Calculated properties

Compound  Space group  Case  Method  Remark  Result
orthorhombic Sr2ZrPbO6  Amm2, #38  -  PBEsol  -  density 6.427 g/cc; average nearest-neighbor distance 2.169 Å; a-axis lattice constant 8.337 Å; cell length b 5.916 Å; c 5.969 Å; mean bond length between the Pb site and its 4 nearest neighbours 2.108 Å
Ga4SeS3  P3m1  -0.75% biaxial strain in the (0001) plane  PBE0@PBE  -  theoretical VBM–CBM gap 2.85 eV
TiSO5  Pnma  +0.8% biaxial strain in the (100) plane  PBE  -  longest S–X distance (X = first-shell neighbor) 1.493 Å; out-of-plane strain ε⊥ for the (100) orientation -0.544 %
SnSeTe  -  free-standing 2D crystal, constrained to the MoSeTe lattice  WC  doubtful  density of states N(E) averaged over approximately EF ± 0.2 eV 0.475 states/eV per atom